Crystal	Space group	Theory	Remark	Result
NaAuBr2	R-3m	LAK	doubtful: it includes the strain energy of another functional's geometry	formation enthalpy -0.98 eV/atom
CoRu3Si8	R-3m	BLYP	-	DOS near EF (about ±0.4 eV) 0.424 states/eV per atom